Simulation summary

| Formula | Space group | Case | Method | Result |
|---|---|---|---|---|
| MgLu3Rh3ZnCu | Pm | - | PBEsol | mean density of states in a window of roughly ±0.4 eV centred on EF 0.448 states/eV per atom; ΔE_mix vs. Amm2 MgLu3Rh3Zn2 and Amm2 MgLu3Rh3Cu2 -4.391 meV atom⁻¹ |
| monoclinic ordered W0.875Mo0.125N | P2, #3 | neutral W monovacancy (site 3 of 4), supercell of 32 atoms | HSE06 | mean density of states in a window of roughly ±0.4 eV centred on EF 0.359 states/eV per atom |
| La4SbSe2S | Imma | neutral Sb vacancy, 32-atom cell | WC | mean density of states in a window of roughly ±0.4 eV centred on EF 0.604 states/eV per atom |
| monoclinic BaP2Pt | P2/m, #10 | neutral P monovacancy, supercell of 32 atoms | vdW-DF2 | mean density of states in a window of roughly ±0.4 eV centred on EF 0.188 states/eV per atom |
| trigonal CHfNTa | P3m1, #156 | - | HSE06 | mean density of states in a window of roughly ±0.4 eV centred on EF 0.144 states/eV per atom |
| monoclinic Ag8In3Sr3 | C2/m, #12 | neutral Sr monovacancy (17-fold site), supercell of 28 atoms | r2SCAN+D3(BJ)-ATM | mean density of states in a window of roughly ±0.4 eV centred on EF 0.410 states/eV per atom |
| tetragonal CLa5Se4 | I4, #79 | P incorporated on the Se sublattice, 1/12 substitution | r²SCAN | mean density of states in a window of roughly ±0.4 eV centred on EF 0.433 states/eV per atom |
| TaMn3Ni12 | P4/mmm | - | OFR2 | mean density of states in a window of roughly ±0.4 eV centred on EF 0.778 states/eV per atom; spin polarization around the Fermi energy 7.92 %; maximum local spin moment 3.466 Bohr magnetons |
| monoclinic BeCuSeTe | Cc, #9 | - | PBEsol | mean density of states in a window of roughly ±0.4 eV centred on EF 0.539 states/eV per atom; ΔE_mix vs. I-42d Be2SeTe and I-42d Cu2SeTe 41.54 meV atom⁻¹ |
| MnAu5Zn2 | Pbam | neutral Mn vacancy, 32-atom cell | PBEsol | mean density of states in a window of roughly ±0.4 eV centred on EF 0.372 states/eV per atom; spin polarization around the Fermi energy -12.99 %; total magnetic moment per cell 11.77 Bohr magnetons; maximum local spin moment 3.822 Bohr magnetons |
| monoclinic Ga2Ge2Y3 | C2/m, #12 | - | BEEF-vdW | mean density of states in a window of roughly ±0.4 eV centred on EF 0.557 states/eV per atom |
| tetragonal Mo6TaV | P4/mmm, #123 | neutral vanadium-on-Mo antisite defect (site 2 of 3), supercell of 32 atoms | BEEF-vdW | mean density of states in a window of roughly ±0.4 eV centred on EF 0.575 states/eV per atom |
| monoclinic barium bismuthate | C2/m, #12 | - | WC | mean density of states in a window of roughly ±0.4 eV centred on EF 0.068 states/eV per atom |
| Sc2PtPd | P4/mmm | - | HSE06 | mean density of states in a window of roughly ±0.4 eV centred on EF 0.481 states/eV per atom |
| MgHf2In3 | Cmmm | Li substituting for Mg, 1 in 6 | rev-vdW-DF2 | mean density of states in a window of roughly ±0.4 eV centred on EF 0.377 states/eV per atom |
| orthorhombic Ru2TaTi | Cmmm, #65 | Ni incorporated on the Ru sublattice (site 1 of 2), 1/12 substitution | PBEsol | mean density of states in a window of roughly ±0.4 eV centred on EF 0.767 states/eV per atom |